Calculated properties

r²SCAN gives ordered MgSe0.125Te0.875 in Fmm2 a hole mass (harmonic mean over directions) of 0.766 m_e.
GGA-PBEsol predicts that Ca2ZnO3 in P-3m1 has a hole mass (harmonic mean over directions) of 0.879 m_e, a shear modulus (Hill average) of 47.72 GPa, a Young's modulus (Hill average) of 127.9 GPa, an elastic constant C11 of 208.6 GPa and an elastic constant C12 of 114.9 GPa.
r²SCAN+D3(BJ) predicts that C20H16Br2 in P-1 (at 3 GPa) (remark: doubtful) has a hole mass (harmonic mean over directions) of 2.475 m_e.
DFT-LDA gives SrTaNO2 in Ima2 a hole mass (harmonic mean over directions) of 0.445 m_e.
TPSS predicts that InSbSeTe2 in R3m (remark: doubtful: the gap is so narrow that the bands may be inverted) has a hole mass (harmonic mean over directions) of 0.321 m_e.
mBJ gives PbMgAsO4F in C2/c a hole mass (harmonic mean over directions) of 2.259 m_e.
r²SCAN predicts that Ba2SrSb2 in P-3m1 has a hole mass (harmonic mean over directions) of 0.327 m_e, a shear modulus (Hill average) of 11.99 GPa, a Young's modulus (Hill average) of 31.54 GPa, an elastic constant C11 of 46.32 GPa and an elastic constant C12 of 26.07 GPa.
DFT-LDA predicts that ordered Ga0.2Al0.8P0.8As0.2 in R3m has a hole mass (harmonic mean over directions) of 0.324 m_e.
r²SCAN gives CaAl2As2 in R-3m a hole mass (harmonic mean over directions) of 0.196 m_e.
DFT-LDA predicts that YGaO3 in P4mm (remark: doubtful) has a hole mass (harmonic mean over directions) of 0.972 m_e.
HSE gives YAlB2O6 in R-3 (remark: doubtful) a hole mass (harmonic mean over directions) of 1.332 m_e.
PBEsol+D3 gives C20H10N2 in P-1 (at 4.5 GPa) a hole mass (harmonic mean over directions) of 2.115 m_e.
AM05 predicts that post-aragonite CaCO3 (at 4 GPa) (remark: doubtful) has a hole mass (harmonic mean over directions) of 1.357 m_e.
LDA+U predicts that ordered Mg0.5Zn0.5O in P3m1 (+1.5% uniaxial strain along [11-20]) (remark: doubtful) has a hole mass (harmonic mean over directions) of 0.850 m_e.
rVV10 gives C8H12 in C2/c (at 6 GPa) a hole mass (harmonic mean over directions) of 4.188 m_e.
mBJ predicts that ZrFe2Ge in Fm-3m has a hole mass (harmonic mean over directions) of 0.415 m_e.